Computed values

DFT (LDA) predicts that the (10-10) surface plane of CoAg (R-3m, rhombohedral) (5.5 Å film) has a magnetic moment per atom of 0.88 μ_B/atom.

DFT-PBE gives a (110) film of ZnO (about 10 Å thick, with Cu for the outermost Zn) a magnetic moment per atom of 0.13 μ_B/atom.

DFT-PBE gives a (111) thin film of Ni (about 10 Å thick) a magnetic moment per atom of 0.66 μ_B/atom.

DFT-PBE predicts that the (110) surface plane of Ba2CaOsO6 (Fm-3m, cubic) (11.9 Å film) (remark: doubtful) has a magnetic moment per atom of 0.20 μ_B/atom.